{"formula": "triclinic Sn3GeRuP4", "sg": "P1, No. 1", "xc": "DFT (PBEsol)", "hole effective mass (harmonic mean over directions) [m_e]": 0.817, "excess enthalpy over a mechanical mixture of P1 Ge4RuP4 and P1 Sn4RuP4 [meV per atom]": 21.87}
{"formula": "hexagonal FeCN2", "sg": "P63/mmc, No. 194", "case": "(11-20) face, 7.6 Å slab", "xc": "DFT (PBEsol)", "remark": "not the ground state", "average DOS within approximately ±0.2 eV of the Fermi level [states/eV per atom]": 0.531, "spin polarization near the Fermi level [%]": -42.61, "largest single-site spin moment (m_max) [Bohr magnetons]": 3.238}
{"formula": "cubic ZnInSn", "sg": "F-43m, No. 216", "case": "(110) face, 18.6 Å slab", "xc": "r2SCAN meta-GGA", "⟨d_NN⟩ [Å]": 2.843, "distance between the top and bottom atomic planes of the slab [Å]": 16.64, "minimum distance between any two atoms [Å]": 2.795}
{"formula": "monoclinic ordered Cd0.5Zn0.5O", "sg": "Cm, No. 8", "xc": "r2SCAN meta-GGA", "theoretical maximum gap around the Fermi energy [eV]": 0.416, "theoretical energy gap between occupied and unoccupied states [eV]": 0.416}